First-principles data

Task: estimate the GGA-PBEsol result for NiPd₄ in #139 (+2% [110] uniaxial strain, lateral dimensions fixed).
Answer: lowest optical phonon at the zone centre (negative if imaginary) 87.27 cm⁻¹

Task: estimate the GGA-PBEsol result for SrCaICl₃ in #160.
Answer: lowest optical phonon at the zone centre (negative if imaginary) 57.61 cm⁻¹, mean electronic relative permittivity 3.321, long-wavelength refractive index (mean over directions) 1.822 and birefringence (extraordinary less ordinary index) -0.015

Q: What does GGA-PBEsol give for Cd3HgSTe3 in P3m1 (-1.5% uniaxial strain along [11-20], other dimensions held)?
A: The lowest optical phonon at the zone centre (negative if imaginary) is 18.66 cm⁻¹.

Task: estimate the GGA-PBEsol result for Mg2ZrN2 in P-3m1.
Answer: lowest optical phonon at the zone centre (negative if imaginary) 171.6 cm⁻¹

Q: What does r²SCAN give for NaCdPO4 in I-4?
A: The lowest optical phonon at the zone centre (negative if imaginary) is 102.7 cm⁻¹, the mean electronic relative permittivity is 2.455, the long-wavelength refractive index (mean over directions) is 1.567 and the birefringence (extraordinary less ordinary index) is 0.001.

Q: What does EAM (force field) give for L21 AlCo₂Ta?
A: The lowest optical phonon at the zone centre (negative if imaginary) is 181.8 cm⁻¹.

Q: What does GGA-PBEsol give for Zr₆CN₅ in #123?
A: The lowest optical phonon at the zone centre (negative if imaginary) is 101.7 cm⁻¹, the resistivity from phonons at 300 K (in the basal plane) is 12.05 μΩ cm, the resistivity from phonons at 300 K (along c) is 20.24 μΩ cm, the electron-phonon coupling constant λ is 0.540 and the electrons' mean free path at 300 K is 7.327 nm.

Task: estimate the HSE06 result for PbCa₄O₅ in #87.
Answer: lowest optical phonon at the zone centre (negative if imaginary) -123.2 cm⁻¹